Task: estimate the r2SCAN result for monoclinic Ba₂YBiO₆ (space group No. 12).
Answer: frequency of the highest polar LO mode 654 cm-1

Q: What does r2SCAN give for AgAlSiS4 (space group I-4) (remark: signs depend on the cell's orientation)?
A: The ionic contribution to the Pockels coefficient r41 is 1.33 pm/V, the ionic contribution to the Pockels coefficient r63 is 0.73 pm/V, the ionic contribution to the Pockels coefficient r13 is 0.39 pm/V and the ionic contribution to the Pockels coefficient r51 is 0.65 pm/V.

Task: estimate the r2SCAN result for monoclinic Cu₂Al₂SeS₃ (space group No. 5).
Answer: largest longitudinal piezoelectric stress constant 0.16 C/m2, effective d_33 along the optimum direction 1.5 pC/N, max. shear d coefficient 2.5 pC/N, absolute hydrostatic piezoelectric constant d_h 0.4 pC/N, maximum g_33 over all directions 20.9 mV m/N and (k_t²)_max 0.2 %

Q: What does r2SCAN give for monoclinic K₂NdP₅O₁₅ (space group No. 9) (remark: signs depend on the cell's orientation)?
A: The piezoelectric coefficient d11 is -4.9 pC/N, the piezoelectric coefficient d12 is 2.4 pC/N, the piezoelectric coefficient d13 is 2.4 pC/N, the piezoelectric coefficient d15 is -0.8 pC/N, the piezoelectric coefficient d24 is 1.6 pC/N and the piezoelectric coefficient d26 is 3.3 pC/N.

Task: estimate the r2SCAN result for rhombohedral AgAlS₂ (space group No. 160) (remark: has imaginary modes; without LO-TO splitting).
Answer: highest Γ-point phonon frequency 447 cm-1

Task: estimate the r2SCAN result for Sr4RhNbO8 (space group Cmmm) (at 300 K).
Answer: cutoff frequency for 50% of the phonon heat transport in 100 nm grains 121 cm-1 and cutoff frequency for 90% of the phonon heat transport in 100 nm grains 506 cm-1

Task: estimate the r2SCAN result for monoclinic ZrTeO₅ (space group No. 15).
Answer: calculated smallest direct gap 2.99 eV and calculated electronic band gap E_g with SOC included 2.57 eV

Q: What does r2SCAN give for trigonal MgPdTeO₆ (space group No. 163)?
A: The atomic volume is 11.2 Å³/atom.

Q: What does r2SCAN give for tetragonal TiPt₈ (space group No. 139) (absolute temperature 600 K)?
A: The third-order force as a percentage of the second-order force for classical thermal displacements is 22 and the percent of heat-carrying phonon scattering due to four-phonon processes is 11.

Q: What does r2SCAN give for monoclinic Ho₂Mo₂C₃ (space group No. 12)?
A: The heat of formation is -0.48 eV/atom.

Q: What does r²SCAN + spin-orbit coupling give for paracostibite CoSbS (remark: The undoped crystal's own electrons and holes change the coefficient by 10 μV/K or more up to 10¹⁹ per cm³ at 600 K and up to 10²⁰ at 900 K, and the second set's often at heavier doping and lower temperature too. Those values, of which some even have their sign reversed, hang on the gap, and on giving electrons and holes the same relaxation time. r2SCAN usually makes a gap too narrow. HSE06 gives these bands a gap of 1.32 eV)?
A: The undoped conductivity σ along lattice vector c divided by scattering time τ at 300 K is 2.3e-05 ×10¹⁸ per Ω m s, the undoped conductivity σ along lattice vector c divided by scattering time τ at 600 K is 0.026 ×10¹⁸ per Ω m s and the undoped conductivity σ along lattice vector c divided by scattering time τ at 900 K is 0.33 ×10¹⁸ per Ω m s.

Task: estimate the r2SCAN result for monoclinic Cu₂HgSiSeS₃ (space group No. 8) (absolute temperature 300 K).
Answer: κ_L along a in a single 100 nm grain 1.0 W/mK, phonon thermal conductivity in the b direction inside one 100 nm grain 0.93 W/mK and phonon thermal conductivity in the c direction inside one 100 nm grain 0.78 W/mK